Simulation summary

| crystal | theory | barrier to insertion [kJ mol⁻¹] | net energy change from reactants to products [kJ mol⁻¹] | attacker singlet/triplet gap [kJ mol⁻¹] |
|---|---|---|---|---|
| H$_{3}$Si-SiH$_{3}$ bond activation by insertion of Si(OH)$_{2}$ | ωB97M-V (Psi4, def2-TZVPD) | 124.45 | -91.04 | 302.26 |